[derived from HSE06, and from the study of doping limits (r²SCAN+rVV10, against HSE06's band edges)] Ag2BrCl [R-3m, rhombohedral]: energy difference between the n-type and p-type doping limits = 1.07 eV